Computed values

Calculations on NiTiB6N6F6 (space group P312) with r2SCAN+rVV10 yield an E_f of -2.08 eV/atom.
With r²SCAN, we obtain for Ga6Bi (space group R-3m) a V/N of 25.6 A^3/atom.
With r²SCAN, we obtain for Co2Pd7Te6 (space group C2) a ρ_calc of 8.61 g/cm³, an E_compound − E_competing phases of 65 meV atom⁻¹, a crystal binding energy relative to isolated atoms of 3.72 eV/atom and a DOS(EF) of 0.46 per eV per atom.
Calculations on Ir9Te2 (space group P-31m) (no spin) with r²SCAN yield a V/N of 22.1 A^3/atom.
With r²SCAN, we obtain for Y2ZnGeO6 (space group P-1) a V/N of 13.5 A^3/atom.
With vdW-DF-cx, we obtain for PdS2O7 (space group Cmcm) a ρ_calc of 3.35 g/cm³ and an E_compound − E_competing phases of -5 meV atom⁻¹.
Calculations on NiCuSi2 (space group Pmmn) with r²SCAN yield a magnetic moment of 0.00 μB per atom.
Calculations on SrZnNiO3 (space group Pmmm) with r2SCAN+U yield a V/N of 12.1 A^3/atom.
With r²SCAN, we obtain for ordered In0.25Ga0.75N (space group Pmc21) an E_f of -0.49 eV/atom.
With r²SCAN, we obtain for the (10-11) surface of HfTi7 (space group P-6m2) an E_surf of 2.14 J/m2.
With r2SCAN+rVV10, we obtain for Cd2Ga3P3Se2 (space group P-42m) a magnetic moment of 0.00 μB per atom.
Calculations on NbSiSb (space group P4/nmm) (spin polarisation off) with r2SCAN+rVV10 yield a V/N of 18.1 A^3/atom.
Calculations on PbTiO2 (space group I-4m2) with r2SCAN+U+rVV10 (remark: the magnetic order is undecided) yield a maximum local magnetic moment of 0.25 μB, a μ0M of 0.06 T, a magnitude of the spin polarisation of the Fermi-level density of states of 49 % and a FM stabilisation energy against the most favourable competing order of 0.0 meV per magnetic atom.
With r2SCAN+U, we obtain for Ni3SiO5 (space group R-3) a rigidity modulus of 51 GPa and a Young's modulus of 133 GPa.
With r²SCAN, we obtain for La2MnIrN4 (space group P4/mmm) a V/N of 13.8 A^3/atom.
Calculations on Cs2CaTe2(010) surface (space group Ibam) with r²SCAN yield an ionisation energy of 3.86 eV.